Computed values

substrate-free Hf₀.₅Zr₀.₅O₂ film 8 cation layers thick, cut parallel to the (112) plane of the tetragonal P42/nmc crystal, cations ordered in alternating Hf and Zr planes, 2 H₂O added to each face of the 37 Å² surface cell, Miller indices for a 3.6 × 3.6 × 5.2 Å cell / r2SCAN+rVV10 (remark: not checked against measurements; it may have no barrier to the lower form; sensitive to the arrangement of H; only metastable) / mean bond length of OH with 3 nearest-neighbour cations at the face of higher vacuum energy: 2.31 Å / average net Bader charge of OH with 3 cation neighbors at the higher-vacuum-level surface: -0.70 e